Task: estimate the r2SCAN meta-GGA result for Na4Mg3Te (space group P321).
Answer: magnetic moment 0.00 μB per atom

Task: estimate the r2SCAN+rVV10 result for Ge1 Mg1 Te3 Zn1 (space group P3m1).
Answer: magnetic moment 0.00 μB per atom